Benchmark for NiCl2·6H2O (C2/m)

### Curie-Weiss temperature
| source | value | notes |
|---|---|---|
| r2SCAN+U+rVV10 | -6.4 K | calculated |
| measured | -7 K | - |
| measured | -10 K | single crystal, magnetic susceptibility |

### Néel temperature
| source | value | notes |
|---|---|---|
| r2SCAN+U+rVV10 | 4.1 K | calculated |
| measured | 5.34 K | heat capacity anomaly |
| measured | 5.3 K | weighted mean of several measurement methods |